{"compound": "Ti3SnC", "space_group": "Cmcm", "system": "neutral Sn vacancy, 30-atom cell", "method": "DFT-PBEsol", "density of states within about 0.4 eV of the Fermi level [states/eV per atom]": 0.755}
{"compound": "Nb5WC2N4", "space_group": "#44", "system": "Ta incorporated on the Nb sublattice (site 1 of 3), 1 in 10", "method": "DFT-PBEsol", "density of states within about 0.4 eV of the Fermi level [states/eV per atom]": 0.314}
{"compound": "CaPtAl2", "space_group": "#160", "system": "Cd incorporated on the Ca sublattice, 1 in 8", "method": "DFT-HSE06", "remark": "doubtful", "density of states within about 0.4 eV of the Fermi level [states/eV per atom]": 0.299}
{"compound": "Sc4AsSb2Bi", "space_group": "#10", "system": "neutral Sb-site vacancy (site 2 of 2), 32-atom cell", "method": "DFT (LDA)", "density of states within about 0.4 eV of the Fermi level [states/eV per atom]": 0.320}
{"compound": "Ta2Se", "space_group": "#129", "system": "As incorporated on the Ta sublattice (14-fold site), 1 in 16", "method": "optB88-vdW", "density of states within about 0.4 eV of the Fermi level [states/eV per atom]": 0.587}
{"compound": "Ca2Au3Zn4Sn", "space_group": "#21", "system": "Ni incorporated on the Au sublattice (8-fold site), 1 in 9", "method": "DFT-r2SCAN", "density of states within about 0.4 eV of the Fermi level [states/eV per atom]": 0.395}
{"compound": "ordered Co2FeSi0.25Ge0.75", "space_group": "#221", "method": "DFT-PBEsol", "density of states within about 0.4 eV of the Fermi level [states/eV per atom]": 1.175, "spin polarisation near the Fermi level [%]": -66.80, "largest spin moment on one atom [μB]": 2.733, "magnetocrystalline anisotropy (positive for an easy axis) [meV/atom]": 0.000, "magnetocrystalline anisotropy per volume (positive for an easy axis) [MJ/m³]": 0.000, "orbital moment of the most magnetic element [μB]": 0.071}
{"compound": "SrZnSn", "space_group": "#194", "method": "DFT (LDA)", "density of states within about 0.4 eV of the Fermi level [states/eV per atom]": 0.312}
{"compound": "CaAl3Ge", "space_group": "#1", "system": "Sr incorporated on the Ca sublattice, 1 in 5", "method": "DFT-HSE06", "density of states within about 0.4 eV of the Fermi level [states/eV per atom]": 0.344}
{"compound": "Hf3IrAu2Al3", "space_group": "#157", "system": "neutral Ir on the Al site, 27-atom cell", "method": "DFT-r2SCAN", "density of states within about 0.4 eV of the Fermi level [states/eV per atom]": 0.543}
{"compound": "TiAu2", "space_group": "#139", "system": "Rh incorporated on the Ti sublattice, 1 in 9", "method": "MS0", "density of states within about 0.4 eV of the Fermi level [states/eV per atom]": 0.523, "spin polarisation near the Fermi level [%]": 22.65, "largest spin moment on one atom [μB]": 0.820}
{"compound": "Nb2Cr3Si", "space_group": "#166", "system": "neutral Cr on the Si site, 24-atom cell", "method": "DFT-r2SCAN", "density of states within about 0.4 eV of the Fermi level [states/eV per atom]": 0.715}
{"compound": "Ti2Ta2AlC3", "space_group": "#156", "method": "DFT-HSE06", "density of states within about 0.4 eV of the Fermi level [states/eV per atom]": 0.225}
{"compound": "Pt2PdAu9", "space_group": "#123", "method": "DFT-r2SCAN", "density of states within about 0.4 eV of the Fermi level [states/eV per atom]": 0.395}
{"compound": "CoPtNi3Al3", "space_group": "Pm", "system": "neutral Ni vacancy (site 1 of 3), 24-atom cell", "method": "DFT-HSE06", "density of states within about 0.4 eV of the Fermi level [states/eV per atom]": 0.367}
{"compound": "Pd3Ag7", "space_group": "#2", "method": "HISS", "density of states within about 0.4 eV of the Fermi level [states/eV per atom]": 0.208}
{"compound": "ZrPdAl5", "space_group": "#123", "system": "Ni incorporated on the Pd sublattice, 1 in 4", "method": "DFT-PBEsol", "density of states within about 0.4 eV of the Fermi level [states/eV per atom]": 0.392}
{"compound": "LaIr2Si2", "space_group": "#69", "method": "DFT-PBEsol", "remark": "doubtful: it relaxed to a cell whose proportions differ from the given one's by over 8%", "density of states within about 0.4 eV of the Fermi level [states/eV per atom]": 0.385}
{"compound": "Cu3Sn", "space_group": "#194", "system": "Sb incorporated on the Cu sublattice, 1 in 18", "method": "r2SCAN+SOC", "density of states within about 0.4 eV of the Fermi level [states/eV per atom]": 0.271}
{"compound": "ScZr12Al3", "space_group": "#123", "system": "neutral Al on the Zr site (site 2 of 5), 32-atom cell", "method": "r2SCAN+rVV10+SOC", "density of states within about 0.4 eV of the Fermi level [states/eV per atom]": 0.946}
{"compound": "Ir3PtCu4", "space_group": "#12", "method": "vdW-DF2", "density of states within about 0.4 eV of the Fermi level [states/eV per atom]": 1.097}
{"compound": "CaAg11Zn", "space_group": "#2", "method": "DFT-PBEsol", "density of states within about 0.4 eV of the Fermi level [states/eV per atom]": 0.310}
{"compound": "ScNi4As2", "space_group": "#136", "system": "neutral Ni-site vacancy, 28-atom cell", "method": "DFT-r2SCAN", "density of states within about 0.4 eV of the Fermi level [states/eV per atom]": 0.726}
{"compound": "Ni2CuTe4S2", "space_group": "#8", "method": "DFT (LDA)", "density of states within about 0.4 eV of the Fermi level [states/eV per atom]": 0.577}
{"compound": "TaWGe2Si2", "space_group": "#123", "system": "neutral Ge on the W site, 24-atom cell", "method": "DFT-PBEsol", "density of states within about 0.4 eV of the Fermi level [states/eV per atom]": 0.324}
{"compound": "LaIr2Zn2B", "space_group": "#123", "system": "Sr incorporated on the La sublattice, 1 in 4", "method": "r2SCAN+D3(BJ)", "density of states within about 0.4 eV of the Fermi level [states/eV per atom]": 0.285}
{"compound": "Ta3Ru", "space_group": "P4/mmm", "method": "v2-sregTM", "density of states within about 0.4 eV of the Fermi level [states/eV per atom]": 0.515}
{"compound": "HfTa2WSi2", "space_group": "#42", "system": "Ge incorporated on the Si sublattice, 1 in 12", "method": "DFT-r2SCAN", "density of states within about 0.4 eV of the Fermi level [states/eV per atom]": 0.560}
{"compound": "Sn3Sb4", "space_group": "#12", "method": "DFT-r2SCAN", "density of states within about 0.4 eV of the Fermi level [states/eV per atom]": 0.352}
{"compound": "NbNi7", "space_group": "#187", "system": "Au incorporated on the Ni sublattice (site 3 of 3), 1 in 21", "method": "TM", "density of states within about 0.4 eV of the Fermi level [states/eV per atom]": 1.343}
{"compound": "CoNiInSb", "space_group": "Pmma", "system": "neutral B interstitial, 32-atom cell", "method": "DFT-PBEsol", "density of states within about 0.4 eV of the Fermi level [states/eV per atom]": 0.651, "spin polarisation near the Fermi level [%]": -16.66, "largest spin moment on one atom [μB]": 0.891}
{"compound": "ordered Hf2Se0.5S0.5", "space_group": "#187", "system": "Cl incorporated on the S sublattice, 1 in 4", "method": "DFT-HSE06", "density of states within about 0.4 eV of the Fermi level [states/eV per atom]": 0.455}